When the hafnium telluride Hf3Te4 (No. 176) is calculated with r2SCAN+rVV10, the ΔE_f is -0.87 eV atom⁻¹.
When BaGe4O9 (barium tetragermanate) (No. 5) is calculated with HSE06, the ΔE_f is -1.96 eV atom⁻¹.
We ran r2SCAN on the Ta-W compound Ta5W3 (No. 123) and found that its ΔE_f is -0.08 eV atom⁻¹.
When K2Mo2O7 (potassium dimolybdate) (No. 2) is calculated with HSE06, the ΔE_f is -2.07 eV atom⁻¹.
We ran r2SCAN on the aluminum molybdenum selenide AlMo4Se8 (No. 216) and found that its ΔE_f is -0.75 eV atom⁻¹.
We ran r2SCAN on the bismuth plutonium oxide BiPuO4 (No. 141) and found that its ΔE_f is -2.31 eV atom⁻¹.
When Ge1 O8 Ti3 (No. 10) is calculated with HSE06, the ΔE_f is -2.80 eV atom⁻¹.
When HfCo2Al5 (I4/mmm) is calculated with r2SCAN, the ΔE_f is -0.48 eV atom⁻¹.
We ran r2SCANh on Ag7 Cd4 Ge4 In1 S16 (No. 1) and found that its ΔE_f is -0.46 eV atom⁻¹.
When Ba12 La7 Lu1 Nb8 O60 Ti8 (No. 156) is calculated with r2SCAN, the ΔE_f is -3.37 eV atom⁻¹.
We ran r2SCAN on the Ta-Rh-Ga compound Ta2Rh5Ga (No. 55) and found that its ΔE_f is -0.71 eV atom⁻¹.
We ran PBEsol on Hf2Al3 (Fdd2) and found that its ΔE_f is -0.43 eV atom⁻¹.
When As2 Ge2 Te5 (No. 164) is calculated with rev-vdW-DF2, the ΔE_f is -0.04 eV atom⁻¹.
We ran r2SCAN on C4 N3 Zr8 (No. 166) and found that its ΔE_f is -1.38 eV atom⁻¹.
We ran r2SCAN+rVV10 on the rubidium magnesium chloride Rb4MgCl6 (No. 167) and found that its ΔE_f is -2.30 eV atom⁻¹.
We ran r2SCAN on the Mn-Fe-Sn compound MnFe2Sn3 (No. 65) and found that its ΔE_f is 0.03 eV atom⁻¹.
We ran r2SCAN on Ag3AsS4 (I-42m) and found that its ΔE_f is -0.14 eV atom⁻¹.
We ran r2SCAN on the Ba-Pt-Zn compound Ba6Pt2Zn (No. 162) and found that its ΔE_f is -0.51 eV atom⁻¹.
We ran r2SCAN on the holmium nickel silicide HoNi5Si2 (No. 71) and found that its ΔE_f is -0.60 eV atom⁻¹.
We ran r2SCAN on the barium silver telluride Ba2Ag2Te3 (No. 166) and found that its ΔE_f is -1.25 eV atom⁻¹.
We ran r2SCAN on the iron cobalt boride FeCoB2 (No. 26) and found that its ΔE_f is -0.24 eV atom⁻¹.
When Cu2SnTe3 (phase not stated) is measured, the formation enthalpy is -118.7 kJ/mol (298 K, EMF). When the copper tin telluride Cu2SnTe3 (No. 44) is calculated with r2SCAN, the ΔE_f is -0.16 eV atom⁻¹.
When lead-tin yellow type I (Pb2SnO4) (No. 135) is calculated with HSE06, the ΔE_f is -1.35 eV atom⁻¹.
We ran r2SCAN on the hafnium technetium oxide Hf15TcO32 (No. 8) and found that its ΔE_f is -3.52 eV atom⁻¹.